Computed values

At the B3PW91 level, KO3Ti (C2/m) shows a calculated band gap of 3.6 eV.